Within PBE0, elpasolite CLYB is found to have a theoretical bandgap energy of 6.1 eV. Experimentally, it has a band gap of 5.7 eV.